DFT results

Q: What does transition-state theory on r2SCAN+rVV10 give for the reaction N (adatom) + Si (top layer) → N (top layer) + Si (adatom) (an adatom's exchange into the top layer) on clean silicon (001) 2×1 surface under an equibiaxial in-plane strain of −1.5% (A = 2.29 nm² per surface cell) (remark: not checked against measurements)?
A: The log10 of the rate constant in s⁻¹ at 400 °C is 5.6, the log10 of the rate constant in s⁻¹ at 600 °C is 7.3, the log10 of the rate constant in s⁻¹ at 800 °C is 8.4 and the log10 of the rate constant in s⁻¹ at 1000 °C is 9.1.

Q: What does r2SCAN on HSE06 geometries give for Fe on Si's site in beta-Si3N4 [P63/m] (charge -1, spin 5/2, about Cs symmetry, nucleus: Si with 4 N at 1.69 to 1.75 Å, 3.11 Å from the atom with the most spin, mean of 2 alike) (remark: the isotropic part lacks core polarization)?
A: The isotropic HFCC of ²⁹Si is -2.43 MHz and the b(²⁹Si) (A∥ = a + 2b) is -0.51 MHz.

Task: estimate the transition-state theory on r2SCAN+rVV10 result for the reaction Ta-O + HF → Ta-F + H-O of one molecule with one Ta-O bond in amorphous Ta2O5 (at one 1.84 Å bond picked as typical, with the attacked Ta bonded to 6 O, and the leaving O to 2 Ta at an angle of 145° to the bond) (remark: not checked against measurements; a learned potential made the glass; other bonds change too; the search is unsure in glasses with a metal; the attacked bond doesn't fully break; a higher saddle may lie on the way; no tunnelling or back reaction).
Answer: log10 of the rate constant in s⁻¹ from the pre-reaction complex at 400 °C 1.5, log10 per-bond rate (s⁻¹, equilibrated with 1 bar of gas, 400 °C) -4.9, log10 of the rate constant in s⁻¹ from the pre-reaction complex at 900 °C 5.9 and log10 per-bond rate (s⁻¹, equilibrated with 1 bar of gas, 900 °C) -0.7

Q: What does DLPNO-CCSD(T)/CBS//B3LYP-D4 plus ωB97M-V/SMD solvation give for OH⁻-mediated Ga–P bond scission in the GaP model cluster Ga(OH)2(H2O)-PH2 in water (reactants plus 3 explicit H2O, etchant conc. 1 M, hydrolysis route) (remark: this method missed its lab check; includes the metal's uptake of water; the metal may hold too few waters)?
A: The G(reactant complex) − G(separated reactants) at 25 °C is -52.1 kJ mol⁻¹, the relative Gibbs free energy of TS1 (Ga-O bond making, Ga-P bond breaking, 25 °C, separated reactants = 0) is 42.9 kJ mol⁻¹, the Gibbs energy of the intermediate relative to the separated reactants (with the bond broken and no new group other than water on the metal, 25 °C) is 23.0 kJ/mol and the free energy of the product complex with respect to the isolated reactants at 25 °C is -62.0 kJ mol⁻¹.